DFT results

We ran r2SCAN+U on Cr2F5 (C2/c, #15) and found that its theoretical density is 3.70 g/cm3 and its decomposition energy ΔE_d (compound minus competing phases) is 10 meV atom⁻¹.
When Ti3SiN2 (P6_3/mmc, #194) is calculated with r²SCAN, the theoretical density is 4.89 g/cm3, the decomposition energy ΔE_d (compound minus competing phases) is 42 meV atom⁻¹, the cohesive energy of the solid is 6.23 eV per atom and the total DOS at the Fermi energy is 0.39 per eV per atom.
When Ba2CeMnO5 (Cmc2_1, #36) is calculated with r2SCAN+U, the theoretical density is 6.11 g/cm3 and the decomposition energy ΔE_d (compound minus competing phases) is 60 meV atom⁻¹.
We ran r2SCAN+rVV10 on ordered In0.75Ga0.25Sb (I-42m, #121) and found that its theoretical density is 5.67 g/cm3, its decomposition energy ΔE_d (compound minus competing phases) is 5 meV atom⁻¹ and its cohesive energy of the solid is 2.97 eV per atom.
When γ-MgH2 (Pbcn) is calculated with r²SCAN, the theoretical density is 1.48 g/cm3, the decomposition energy ΔE_d (compound minus competing phases) is -263 meV atom⁻¹ and the cohesive energy of the solid is 2.39 eV per atom. Experimentally, MgH2 (P42/mnm) has a density of 1.45 g/cm³ and a cohesive energy of 658.3 kJ/mol (enthalpy of atomisation at 298 K).
When CaPt4Ge2 (P4_2/mnm, #136) is calculated with r²SCAN, the theoretical density is 13.28 g/cm3, the decomposition energy ΔE_d (compound minus competing phases) is 12 meV atom⁻¹, the cohesive energy of the solid is 5.38 eV per atom and the total DOS at the Fermi energy is 0.43 per eV per atom.
We ran r2SCAN+U on FeVSbO6 (P42nm) and found that its theoretical density is 5.63 g/cm3 and its decomposition energy ΔE_d (compound minus competing phases) is -3 meV atom⁻¹.
We ran r²SCAN on half-Heusler MgNiSb and found that its theoretical density is 6.19 g/cm3, its decomposition energy ΔE_d (compound minus competing phases) is -50 meV atom⁻¹, its cohesive energy of the solid is 3.41 eV per atom and its total DOS at the Fermi energy is 0.48 per eV per atom.
We ran r²SCAN on Ag2HgSiS4 (I-42m) and found that its theoretical density is 5.30 g/cm3, its decomposition energy ΔE_d (compound minus competing phases) is 10 meV atom⁻¹ and its cohesive energy of the solid is 3.25 eV per atom.
We ran r2SCAN+U on V9O22 (P-1) and found that its theoretical density is 3.53 g/cm3.
When monoclinic Nb6C5 (C2/m, #12) is calculated with r²SCAN, the theoretical density is 7.62 g/cm3, the decomposition energy ΔE_d (compound minus competing phases) is -66 meV atom⁻¹, the cohesive energy of the solid is 7.66 eV per atom and the total DOS at the Fermi energy is 0.36 per eV per atom.
When ScSbS3 (Pnma, #62) is calculated with r2SCAN+rVV10, the theoretical density is 3.80 g/cm3, the decomposition energy ΔE_d (compound minus competing phases) is 1 meV atom⁻¹ and the cohesive energy of the solid is 4.51 eV per atom.
When MgCrO4 (Cmcm, #63) is calculated with r²SCAN, the theoretical density is 3.22 g/cm3, the decomposition energy ΔE_d (compound minus competing phases) is -82 meV atom⁻¹ and the cohesive energy of the solid is 5.04 eV per atom.
When Ag2PdP2O7 (C2/c, #15) is calculated with r2SCAN+rVV10, the theoretical density is 5.21 g/cm3, the decomposition energy ΔE_d (compound minus competing phases) is -16 meV atom⁻¹ and the cohesive energy of the solid is 4.71 eV per atom.
We ran PBEsol on PbZrO4 (P2/c) and found that its theoretical density is 7.66 g/cm3 and its decomposition energy ΔE_d (compound minus competing phases) is 44 meV atom⁻¹.
When MnFeGe2 (P2_1, #4) is calculated with r²SCAN, the theoretical density is 7.78 g/cm3, the decomposition energy ΔE_d (compound minus competing phases) is 136 meV atom⁻¹, the cohesive energy of the solid is 3.89 eV per atom and the total DOS at the Fermi energy is 0.45 per eV per atom.
When Ca5Bi2Se2S6 (P-3m1, #164) is calculated with r2SCAN+rVV10, the theoretical density is 4.35 g/cm3, the decomposition energy ΔE_d (compound minus competing phases) is 10 meV atom⁻¹ and the cohesive energy of the solid is 4.46 eV per atom.
We ran r²SCAN on Y6Sb5 (C2/m, #12) and found that its theoretical density is 5.46 g/cm3, its decomposition energy ΔE_d (compound minus competing phases) is 87 meV atom⁻¹, its cohesive energy of the solid is 4.61 eV per atom and its total DOS at the Fermi energy is 0.29 per eV per atom.
When TcIr (P-6m2, #187) is calculated with r²SCAN, the theoretical density is 17.09 g/cm3, the cohesive energy of the solid is 6.92 eV per atom and the total DOS at the Fermi energy is 0.707 per eV per atom.
When Pb5Zr2Ti3O15 (Pmm2) is calculated with PBEsol, the theoretical density is 7.92 g/cm3 and the decomposition energy ΔE_d (compound minus competing phases) is 25 meV atom⁻¹.
We ran r²SCAN on TbFeAl4 (Pmma) and found that its theoretical density is 5.21 g/cm3, its decomposition energy ΔE_d (compound minus competing phases) is 41 meV atom⁻¹ and its total DOS at the Fermi energy is 0.38 per eV per atom.
We ran r²SCAN on beta-SrCN2 (R-3m) and found that its theoretical density is 3.08 g/cm3, its decomposition energy ΔE_d (compound minus competing phases) is -415 meV atom⁻¹ and its cohesive energy of the solid is 5.73 eV per atom.
When Re2Be (I4/mcm, #140) is calculated with r²SCAN, the theoretical density is 17.53 g/cm3, the decomposition energy ΔE_d (compound minus competing phases) is -94 meV atom⁻¹, the cohesive energy of the solid is 6.49 eV per atom and the total DOS at the Fermi energy is 0.43 per eV per atom.
We ran r²SCAN on tetragonal CaTiO3 and found that its theoretical density is 4.04 g/cm3, its decomposition energy ΔE_d (compound minus competing phases) is 18 meV atom⁻¹ and its cohesive energy of the solid is 6.49 eV per atom. Experimentally, CaTiO3 (perovskite, Pnma) has a density of 4.01 g/cm³ (specific gravity).
We ran r2SCAN+rVV10 on Hg3Te2S (P3m1, #156) and found that its theoretical density is 7.78 g/cm3, its decomposition energy ΔE_d (compound minus competing phases) is 52 meV atom⁻¹, its cohesive energy of the solid is 1.83 eV per atom and its total DOS at the Fermi energy is 0.04 per eV per atom.
We ran r2SCAN+rVV10 on In2SnBi2 (P-1, #2) and found that its theoretical density is 8.55 g/cm3, its decomposition energy ΔE_d (compound minus competing phases) is 71 meV atom⁻¹, its cohesive energy of the solid is 2.73 eV per atom and its total DOS at the Fermi energy is 0.43 per eV per atom.
When Bi2Po3 (R-3m, #166) is calculated with vdW-DF-cx, the theoretical density is 9.64 g/cm3, the decomposition energy ΔE_d (compound minus competing phases) is -28 meV atom⁻¹ and the total DOS at the Fermi energy is 0.01 per eV per atom.
When BaSr5O6 (C2/m, #12) is calculated with r²SCAN, the theoretical density is 5.20 g/cm3, the decomposition energy ΔE_d (compound minus competing phases) is 16 meV atom⁻¹ and the cohesive energy of the solid is 5.26 eV per atom.
When Si(PO4)(OH) (P2_1/c, #14) is calculated with r2SCAN+rVV10, the theoretical density is 3.34 g/cm3, the decomposition energy ΔE_d (compound minus competing phases) is -5 meV atom⁻¹ and the cohesive energy of the solid is 5.50 eV per atom.
When ScNb2O6 (P2_1/c, #14) is calculated with r²SCAN, the theoretical density is 5.08 g/cm3, the decomposition energy ΔE_d (compound minus competing phases) is 46 meV atom⁻¹, the cohesive energy of the solid is 6.90 eV per atom and the total DOS at the Fermi energy is 0.33 per eV per atom.
When TaMn2Pt9 (P4/mmm, #123) is calculated with r²SCAN, the theoretical density is 18.61 g/cm3, the decomposition energy ΔE_d (compound minus competing phases) is 16 meV atom⁻¹, the cohesive energy of the solid is 6.08 eV per atom and the total DOS at the Fermi energy is 0.71 per eV per atom.
When SrIn2I8 (I422) is calculated with r2SCAN+rVV10, the theoretical density is 4.05 g/cm3, the decomposition energy ΔE_d (compound minus competing phases) is 49 meV atom⁻¹ and the cohesive energy of the solid is 2.64 eV per atom.